DFT results

crystal  space group  case  theory  computed energy band gap [eV]
Sc5RhGa4  P4/mmm  -  PBEsol  0.00
ScNb₂Si₂  No. 127  (100) slab, film thickness 10.3 Å  HSE06  0.00
Y₆SbTe₃S₂  No. 12  (010) slab, film thickness 18.5 Å  HSE06  0.00
Ba₂HfS₂Se₂  No. 139  -  sX-LDA  0.96